Computed values

Crystal & Case & Functional & Remark & Shortest bond length Ru-Ru [Å] & Longest bond length Ru-Ru [Å] & Bond length Ru-B (to the adsorbate) [Å] \\
\hline
bare Ru(0001) slab & surface Ru atom (bonded to 9 Ru, and to B of the adsorbate; level with the adsorbate-free surface's top heavy atom) beside reacted BCl3 (split into BCl2 (on Ru) and Cl (on Ru)), 0.99 nm⁻² coverage & r²SCAN+rVV10 & other products may be lower & 2.61 & 2.80 & 2.07 \\